- amorphous mixed oxide of indium, gallium and zinc in the atomic proportions 2:1:1, Zn atom (bonded to 4 O; 3.86 Å from the defect) at interstitial H (charge -1; as H on metal; nearest metals Ga at 1.6 Å, Zn at 2.4 Å, In at 2.7 Å, In at 3.3 Å and In at 3.3 Å): LAK on r2SCAN geometries (remark: such values missed their lab check; a learned potential made the glass; usually not the lowest form at this charge) ⁶⁷Zn quadrupolar coupling constant C_Q 28.5 MHz
- a-InGaZnO4 obtained at a quenching rate of 270 K ps⁻¹, Zn atom (bonded to 4 O; 3.19 Å from the defect) at interstitial H (charge -1; as a hydroxyl; nearest metals Zn at 2.2 Å, Zn at 2.3 Å, In at 2.5 Å, In at 2.6 Å and In at 2.7 Å): LAK on r2SCAN geometries (remark: such values missed their lab check; a learned potential made the glass; metals trap two of the electrons, and in HSE06 such forms are almost never as stable as charge +1; includes a lasting rearrangement of the glass) ⁶⁷Zn quadrupolar coupling constant C_Q 36.3 MHz
- amorphous In-Ga-Zn oxide (In:Ga:Zn = 1:1:4), Zn atom (neighbours O at 1.91, 1.91 and 1.99 Å; nearest metal Zn at 2.91 Å; 3.92 Å from the defect) at an O vacancy (charge +2; the missing O was bonded to 2 In, 1 Ga and 1 Zn; nearest metals In at 1.9 Å, Zn at 2.0 Å, Ga at 2.4 Å, In at 2.6 Å and Zn at 3.2 Å): LAK on r2SCAN geometries (remark: such values missed their lab check; a learned potential made the glass) ⁶⁷Zn quadrupolar coupling constant C_Q 44.8 MHz, quadrupole asymmetry parameter η 0.51
- amorphous mixed oxide of indium, gallium and zinc in the atomic proportions 5:1:6, Zn atom (bonded to 4 O; to 5 O without the defect; 3.66 Å from the defect) at an O vacancy holding two H (charge +2; as one H on metal and a hydroxyl; the missing O was bonded to 1 In and 3 Zn; nearest metals Zn at 1.8 Å, In at 2.0 Å, Zn at 2.4 Å, Zn at 2.4 Å and In at 3.6 Å): HSE06 on r2SCAN geometries (remark: such values missed their lab check; a learned potential made the glass; includes a lasting rearrangement of the glass) ⁶⁷Zn quadrupolar coupling constant C_Q -18.3 MHz
- amorphous In-Ga-Zn oxide (In:Ga:Zn = 1:3:6), Zn atom (bonded to 5 O at 1.94 to 2.28 Å), defect-free, quenched sample 2: LAK on r2SCAN geometries (remark: such values missed their lab check; a learned potential made the glass) ⁶⁷Zn quadrupolar coupling constant C_Q 22.0 MHz